First-principles data

At the r2SCAN-D4//ωB97X-D3(BJ) level, the ligand redistribution MoOCl$_{3}$(g) + Si$_{2}$H$_{6}$(g) → MoH(O)Cl$_{2}$(g) + SiH$_{3}$SiH$_{2}$Cl(g) (remark: not checked against measurements) shows an activation enthalpy at 298 K relative to the separated reactants on the doublet surface of 53.0 kJ mol⁻¹.